DFT results

r²SCAN+rVV10 run on C8H10N2O4 in No. 2 finished: electron effective mass = 5.90 electron masses
r²SCAN run on Cu3AsS3 in No. 15 finished: electron effective mass = 0.63 electron masses
r²SCAN+U run on NiGeF4 in Pmn21 finished: electron effective mass = 5.60 electron masses
r²SCAN+rVV10 run on C2H4K2N2O5 in No. 14 finished: electron effective mass = 11.00 electron masses
r²SCAN run on Ta2O3(SeO3)2 in No. 14 finished: electron effective mass = 5.40 electron masses
r²SCAN run on Na2PdSe2 in No. 71 finished: electron effective mass = 0.37 electron masses
r²SCAN+rVV10 run on C5H8N2O2 in Pnma finished: electron effective mass = 12.00 electron masses
r²SCAN run on CsNa(BH4)2 in No. 166 finished: electron effective mass = 0.83 electron masses